La3Rh2In2Ga [Amm2] was studied in r2SCAN meta-GGA (remark: doubtful: the reference from which the result counts may be unsound), where its energy of mixing from La3Rh2In3 and La3Rh2Ga3 in the P-62m structure equals 3.358 meV/atom.